RbAu3Cd5 (space group Cmcm) by r²SCAN -> ρ_calc 9.07 g cm⁻³, signed distance to the hull of all other phases (positive above) 21 meV atom⁻¹, E_coh per atom 2.04 eV/atom, electronic DOS g(E_F) 0.35 per eV per atom
Zn2Ge3O8 (space group P4332) by G0W0@r²SCAN, with spin-orbit coupling where it matters, at 300 K -> p-type DOS effective mass m_d* at the G₀W₀ level 9.59 m0
SrLaFeSnO6 (space group Pc) by r²SCAN+U (remark: without LO-TO splitting) -> highest-frequency Γ mode without LO–TO splitting 702 cm^-1
YMoN2 (space group P-1) by DD-r²SCANH with spin-orbit coupling -> calculated E_gap 0.54 eV
CaCoN (space group P42/mmc), (001) surface by r²SCAN (remark: may be polar) -> specific surface energy 1.70 J/m^2
cubic BZO by Meep, on r²SCAN with the gap of HSE06 -> zone efficiency of a planar lens at 365 nm 66.3 %
La3Ni2Ga3 (space group Cmcm) by r²SCAN -> volume 22.1 Å³/atom
Zn2SnO4 (space group P4122), (110) surface by r²SCAN -> specific surface energy 1.21 J/m^2
Ca3SnTe4 (space group P4/mmm) by r²SCAN -> calculated direct band gap 0.84 eV
Sr2YAg5Se6 (space group C2/m) by HSE06 -> calculated direct band gap 1.96 eV
scheelite-type calcium selenate by G0W0@r²SCAN, before the exciton -> calculated G₀W₀ quasiparticle gap (excitonic effects neglected) 7.00 eV
Ti2SnN(10-11) surface (space group P63/mmc) by r²SCAN -> specific surface energy 1.40 J/m^2